Within harmonic transition-state theory on r²SCAN+rVV10//rev-vdW-DF2, F ligand detachment on Al-terminated Al3Ti(110) (Al(N(CH3)2)F → Al(N(CH3)2) + F, all species adsorbed) (remark: the same calculation in rev-vdW-DF2 missed its lab check on barriers) is found to have a log10 of the forward rate constant in s⁻¹ (200 °C) of 0.7, a log10 of the forward rate constant in s⁻¹ (300 °C) of 2.8, a log10 of the forward rate constant in s⁻¹ (400 °C) of 4.2 and a log10 of the backward rate constant in s⁻¹ (300 °C, per site at unit coverages) of 11.5.
Within harmonic transition-state theory on r²SCAN+rVV10//rev-vdW-DF2, the reaction CO2* → CO* + O* on Rh(111) precovered with 6.0 O per nm² (1.01 nm² cell) (remark: the same calculation in rev-vdW-DF2 missed its lab check on clean surfaces' barriers; the barrier may be too high, as the path starts above the reactants' lowest state; the slab's lower magnetic state isn't used) is found to have a log10 of the forward rate constant in s⁻¹ (200 °C) of -2.2, a log10 of the forward rate constant in s⁻¹ (300 °C) of 0.1, a log10 of the forward rate constant in s⁻¹ (400 °C) of 1.8, a log10 of the backward rate constant in s⁻¹ (300 °C, per site at unit coverages) of -0.6 and a log10 of the reaction probability per collision from the gas (300 °C, if the layer doesn't block it) of -10.6.
the reaction MoH((CH3)3CN)2Cl* + H* → Mo((CH3)3CN)2Cl* + H2* on Mo(110) was studied in harmonic transition-state theory on rev-vdW-DF2 (remark: this method missed its lab check on barriers; a ligand is bound by another atom than usual; probably too high; only an estimate, as no saddle converged; further bonds break past the saddle), where its log10 of the forward rate constant in s⁻¹ (200 °C, per site at unit coverages) equals -0.8, its log10 of the forward rate constant in s⁻¹ (300 °C, per site at unit coverages) equals 2.0 and its log10 of the forward rate constant in s⁻¹ (400 °C, per site at unit coverages) equals 4.0.
Within harmonic transition-state theory on optB88-vdW//rev-vdW-DF2, the reaction CoCp(CO)2* → CoCp(CO)* + CO* on Si-terminated CoSi2(111) (remark: the same calculation in rev-vdW-DF2 missed its lab check on barriers) is found to have a log10 of the forward rate constant in s⁻¹ (200 °C) of 3.9, a log10 of the forward rate constant in s⁻¹ (300 °C) of 5.5, a log10 of the forward rate constant in s⁻¹ (400 °C) of 6.6, a log10 of the backward rate constant in s⁻¹ (300 °C, per site at unit coverages) of -2.6 and a log10 of the reaction probability per collision from the gas (300 °C) of -1.8.
the reaction CH3C* + O* → CH2C* + OH* on Ru(10-11) was studied in harmonic transition-state theory on RPBE//rev-vdW-DF2, where its log10 of the forward rate constant in s⁻¹ (200 °C, per site at unit coverages) equals -3.0, its log10 of the forward rate constant in s⁻¹ (300 °C, per site at unit coverages) equals -0.3, its log10 of the forward rate constant in s⁻¹ (400 °C, per site at unit coverages) equals 1.6 and its log10 of the backward rate constant in s⁻¹ (300 °C, per site at unit coverages) equals 6.9.
Within harmonic transition-state theory on rev-vdW-DF2, the reaction Ir(MeCp)(cod)* → Ir(cyclo[CCH2CH2CHCHCH2CH2CH])(MeCp)* + H* on Ir(111) precovered with 5.6 NH per nm² (1.61 nm² cell, cod: 1,5-cyclooctadiene) (remark: this method missed its lab check on clean surfaces' barriers; the layer has a lower arrangement that the search missed; the search may have missed a lower arrangement of the layer; may be too fast, as any rise to the separated fragments isn't counted) is found to have a log10 of the forward rate constant in s⁻¹ (200 °C) of 2.5, a log10 of the forward rate constant in s⁻¹ (300 °C) of 4.4 and a log10 of the forward rate constant in s⁻¹ (400 °C) of 5.7.
the reaction of adsorbed AlBr with adsorbed H to form adsorbed Al and adsorbed HBr on Al-terminated Al3Ta(110) was studied in harmonic transition-state theory on optB88-vdW//rev-vdW-DF2 (remark: the same calculation in rev-vdW-DF2 missed its lab check on barriers; the surface itself rearranges; only an estimate, as no saddle converged), where its log10 of the forward rate constant in s⁻¹ (200 °C, per site at unit coverages) equals 1.7, its log10 of the forward rate constant in s⁻¹ (300 °C, per site at unit coverages) equals 4.0 and its log10 of the forward rate constant in s⁻¹ (400 °C, per site at unit coverages) equals 5.6.
Within harmonic transition-state theory on optB88-vdW//rev-vdW-DF2, the surface reaction CCN_ads → CN_ads + C_ads at the Al/Rh-terminated (110) surface of RhAl (remark: the same calculation in rev-vdW-DF2 missed its lab check on barriers; the surface itself rearranges; a lower path, on which other bonds change too, may exist) is found to have a log10 of the forward rate constant in s⁻¹ (200 °C) of -4.2, a log10 of the forward rate constant in s⁻¹ (300 °C) of -1.2, a log10 of the forward rate constant in s⁻¹ (400 °C) of 0.9 and a log10 of the backward rate constant in s⁻¹ (300 °C, per site at unit coverages) of 2.0.
Ta(CH3OH)(NH)* dissociation into Ta(NH)* + CH3OH* on the nitrogen-terminated (10-11) surface of ε-TaN was studied in harmonic transition-state theory on r²SCAN+rVV10//rev-vdW-DF2 (remark: the same calculation in rev-vdW-DF2 missed its lab check on barriers), where its log10 of the forward rate constant in s⁻¹ (200 °C) equals 0.0, its log10 of the forward rate constant in s⁻¹ (300 °C) equals 2.4, its log10 of the forward rate constant in s⁻¹ (400 °C) equals 4.0 and its log10 of the backward rate constant in s⁻¹ (300 °C, per site at unit coverages) equals 1.4.
Within harmonic transition-state theory on r²SCAN+rVV10//rev-vdW-DF2, the reaction SiCl2SiCl3* → SiCl3* + SiCl2* on Si-terminated tetragonal MoSi2(112) precovered with 3.2 CH per nm² (supercell area of 1.24 nm²) (remark: the same calculation in rev-vdW-DF2 missed its lab check on clean surfaces' barriers; the barrier may be too high, as the path starts above the reactants' lowest state; the surface itself rearranges) is found to have a log10 of the forward rate constant in s⁻¹ (200 °C) of 2.9, a log10 of the forward rate constant in s⁻¹ (300 °C) of 4.5 and a log10 of the forward rate constant in s⁻¹ (400 °C) of 5.7.